Computed values

Ba2Hg (I4/mmm, #139)
functional: rev-vdW-DF2
density of states within about 0.4 eV of the Fermi level: 0.932 states/eV per atom

NiSSe (P213, #198), Co replacing Ni, 1 out of 8
functional: PBEsol
remark: doubtful: the average over energy may be far from the value at the Fermi level itself, and can even change the other way
density of states within about 0.4 eV of the Fermi level: 0.642 states/eV per atom

YPtZnAl2 (I4mm), neutral Y vacancy, 25-atom cell
functional: r2SCAN+SOC
density of states within about 0.4 eV of the Fermi level: 0.460 states/eV per atom

Pt6AuCu5 (Immm)
functional: r²SCAN
density of states within about 0.4 eV of the Fermi level: 0.961 states/eV per atom

Ge3Pd2 (Pnma, #62), Co replacing Pd (6-fold site), 12.5% Co-doped
functional: r²SCAN
density of states within about 0.4 eV of the Fermi level: 0.310 states/eV per atom

C2Ni5Pd (C2, #5)
functional: r2SCAN+rVV10
density of states within about 0.4 eV of the Fermi level: 0.551 states/eV per atom

Cu2Sb-type manganese aluminum germanide (P4/nmm, #129), Bi replacing Ge, 1 out of 8
functional: HISS
density of states within about 0.4 eV of the Fermi level: 0.280 states/eV per atom
spin polarisation near the Fermi level: -13.04 %
net spin moment of the cell: 30.7 μB
largest spin moment on one atom: 4.151 μB

indium(III) antimonide-IV (Cmcm, #63), Ga replacing In (site 1 of 2), 1 out of 12
functional: HSE06
remark: doubtful
density of states within about 0.4 eV of the Fermi level: 0.276 states/eV per atom

MgPt2Ni (P4/mmm)
functional: PBEsol
density of states within about 0.4 eV of the Fermi level: 0.938 states/eV per atom
spin polarisation near the Fermi level: -13.51 %
largest spin moment on one atom: 0.507 μB

C3Ge3Si4 (Cm, #8)
functional: PBEsol
density of states within about 0.4 eV of the Fermi level: 0.161 states/eV per atom

Hf7NbRh2Zn2 (I4/mmm, #139), two widely spaced dopants
functional: r2SCAN+rVV10
density of states within about 0.4 eV of the Fermi level: 0.596 states/eV per atom

AgBa2IrN (P4/mmm, #123), B replacing N, 1 out of 6
functional: r2SCAN+D3(BJ)-ATM+SOC
density of states within about 0.4 eV of the Fermi level: 0.390 states/eV per atom

monoclinic barium iridate (C2/m, #12), Sn replacing Ir (site 2 of 4), 1 out of 6
functional: r2SCAN+rVV10
density of states within about 0.4 eV of the Fermi level: 0.326 states/eV per atom
spin polarisation near the Fermi level: -38.50 %
net spin moment of the cell: 2.999 μB
largest spin moment on one atom: 0.435 μB

V5W4 (I4/mmm, #139), Ti replacing vanadium (8-fold site), 1 out of 15
functional: HSE06
density of states within about 0.4 eV of the Fermi level: 0.848 states/eV per atom

Y2AuCu4Ga3 (P-4m2)
functional: r2SCAN+SOC
density of states within about 0.4 eV of the Fermi level: 0.491 states/eV per atom

AsHfPTi (P63mc, #186)
functional: r2SCAN+rVV10
density of states within about 0.4 eV of the Fermi level: 0.341 states/eV per atom

Au8Ga2Mg (C2/m, #12)
functional: r²SCAN
density of states within about 0.4 eV of the Fermi level: 0.249 states/eV per atom

NbSe6Te2W3 (Pm, #6), Ta replacing W (site 1 of 3), 1 out of 6
functional: vdW-DF-cx
density of states within about 0.4 eV of the Fermi level: 0.469 states/eV per atom

Sr2CaPt6PdB2 (P-1)
functional: v2-sregTM
density of states within about 0.4 eV of the Fermi level: 0.243 states/eV per atom

Ba2CuO3 (Immm, #71), Bi replacing Cu, 20% Bi-doped
functional: SOGGA
remark: doubtful: the cells may differ in a second way, such as a distortion that only some of them made, so their differences needn't come from the stated change
density of states within about 0.4 eV of the Fermi level: 0.196 states/eV per atom

Al3Cu2Rh (P-3m1, #164), neutral antisite Al on the Rh sublattice, calculated in a cell of 36 atoms
functional: HSE06
density of states within about 0.4 eV of the Fermi level: 0.207 states/eV per atom

As3Ti4 (I-43d, #220), Si replacing As, 1 out of 12
functional: PBEsol
density of states within about 0.4 eV of the Fermi level: 0.758 states/eV per atom

AsHgSb (P3m1, #156), Ga replacing Sb, 1 out of 9
functional: r²SCAN
remark: doubtful
density of states within about 0.4 eV of the Fermi level: 0.237 states/eV per atom

In4S2Se3 (C2/m, #12)
functional: HSEsol
density of states within about 0.4 eV of the Fermi level: 0.203 states/eV per atom